Computed values

With HISS+SOC, we obtain for BaAu<sub>2</sub>Si<sub>2</sub> (No. 139) a bulk modulus of 92 GPa. With SevenNet-0 (machine-learned potential), we obtain for CsRbGeF<sub>4</sub>Br<sub>2</sub> (No. 119) a bulk modulus of 13 GPa. With DFT (PBEsol), we obtain for ZnAlPSe (R3m) a bulk modulus of 76 GPa. With MACE-MPA-0 (machine-learned potential), we obtain for Ba<sub>3</sub>GeS<sub>4</sub>O (No. 160) a bulk modulus of 43 GPa. Calculations on HfNiZn<sub>2</sub> (No. 216) with DFT (PBEsol) yield a bulk modulus of 145 GPa. Calculations on Be<sub>2</sub>GeSiP<sub>4</sub> (No. 82) with DFT (PBEsol) yield a bulk modulus of 94 GPa. Calculations on PtAl<sub>5</sub> (No. 140) with PET-MAD-S 1.6 (machine-learned potential) yield a bulk modulus of 117 GPa. Calculations on RuNi<sub>2</sub>Si<sub>3</sub> (No. 123) with DFT (PBEsol) yield a bulk modulus of 221 GPa. With MACE-MPA-0 (machine-learned potential), we obtain for PbNb<sub>2</sub>O<sub>6</sub> (lead metaniobate) (No. 12) a bulk modulus of 91 GPa. Calculations on NaLiSe (P4/nmm) with PET-OMAD-S (machine-learned potential) yield a bulk modulus of 31 GPa. With DFT (PBEsol), we obtain for RuCuP (F-43m) a bulk modulus of 214 GPa. With MACE-MPA-0 (machine-learned potential), we obtain for BaLa<sub>2</sub>Ru (No. 160) a bulk modulus of 21 GPa.